Computed values

* Mg₂SnP₂Te(101) surface (I4̄m2): r2SCAN+rVV10 surface energy per unit area 0.74 J m⁻²
* NiRhSnTe (P2₁/m): r2SCAN net spin moment 0.00 μB per atom